Calculated properties

PBE+U run on monoclinic CrTeO3F (space group P2_1/c) finished: volume per atom = 14 Å³ per atom
DFT (PBEsol) run on β-CrPO4 (remark: not the ground state) finished: enthalpy of formation = -2.2 eV per atom
DFT-LDA run on tetragonal Al2CoIr (space group P4/mmm) finished: volume per atom = 12 Å³ per atom
WC run on monoclinic Al3GaPAs3 (space group Cm), uniaxial [010] strain of +1.6% finished: volume per atom = 22 Å³ per atom
DFT (PBE) run on tetragonal Zn3SiO5 (space group P4/nmm), (001) in-plane biaxial strain of -1% finished: volume per atom = 11 Å³ per atom
EAM (force field) run on cubic Laves phase W2Zr, (001) in-plane biaxial strain of -1.2% (remark: without LO-TO splitting) finished: top zone-centre optical mode = 268 1/cm
MACE-MPA-0 (machine-learned potential) run on orthorhombic CuScOSe (space group Pmm2) (remark: without LO-TO splitting) finished: top zone-centre optical mode = 424 1/cm
revTPSS run on WZ AlAs, in the GaAs lattice finished: computed lowest direct bandgap = 2.016 eV; vs expt.: unstrained AlAs (F-43m): smallest direct gap 3.1 eV (0 K, at zone centre)
B3LYP run on marcasite-type FeSe2 (space group Pnnm), (010) in-plane biaxial strain of +2% finished: computed energy band gap = 1.9 eV; vs expt.: unstrained FeSe2 (orthorhombic, Pnnm): band gap 1.0 eV
DFT (PBE) run on monoclinic ordered Ga1.5Al0.5O3 (space group Cm), 4 GPa finished: a-axis length = 12.24 Å, unit-cell parameter b = 3.036 Å, c = 5.788 Å, mass density = 5.271 g cm⁻³, average nearest-neighbor distance = 1.842 Å, minimum first-shell distance around Al = 1.781 Å
DFT-LDA run on rhombohedral NbVCP (space group R3m) finished: volume per atom = 12 Å³ per atom
DFT (PBE) run on monoclinic TiMgO3 (space group C2/m), +3% biaxial (001) strain at constant perpendicular cell length finished: computed lowest direct bandgap = 2.835 eV; vs expt.: unstrained TiMgO3 (R-3): band gap 3.7 eV (298 K)